Simulation summary

Ti3Ni3GeSi2, (10-10)-oriented slab, thickness: approx. 10 Å, indexing: ordered cell
functional: HISS
DOS near EF (about ±0.2 eV): 0.344 states/eV per atom

BaNi2Si (space group P63/mmc), (10-10) surface, 13.9 Å film
functional: HSE12
calculated bandgap: 0.00 eV

HfPdNi intermetallic (space group I4mm, #107)
functional: DFT-LDA
DOS near EF (about ±0.2 eV): 0.704 states/eV per atom
average band velocity magnitude at EF: 3.557 10⁵ m/s

mercury zinc telluride (Hg3Zn5Te8) (space group Cm, #8)
functional: r2SCAN meta-GGA
calculated largest energy gap near the Fermi level: 0.688 eV
calculated gap between the highest occupied and lowest unoccupied levels: 0.688 eV

scandium tin oxide (Sc6Sn2O) (space group Fm-3m, #225), (111)-oriented surface, film 20.5 angstroms in thickness
functional: DFT-LDA
work function φ: 3.50 eV

2H-CuAlO2 (space group P63/mmc, #194), Co substituting for Cu, sublattice concentration 1/8
functional: r2SCAN meta-GGA
lattice constant a: 2.845 angstrom
lattice constant c: 11.32 angstrom
doped-site bond distance d_avg, averaged over the 2 nearest neighbours: 1.854 angstrom
change in average atomic volume: 0.203 %

Pd3Au4Cu intermetallic (space group C2/m, #12), neutral vacant Au site (next to 4 Au, 3 Cu and 5 Pd), 32 atoms/cell
functional: HSE06 hybrid DFT
remark: doubtful: the average over energy may be far from the value at the Fermi level itself, and can even change the other way
DOS near EF (about ±0.4 eV): 0.275 states/eV per atom

Ti2NiAl3 intermetallic (space group P63/mmc, #194), (10-10)-oriented surface, film 8.8 angstroms in thickness
functional: DFT-LDA
remark: doubtful
work function φ: 4.10 eV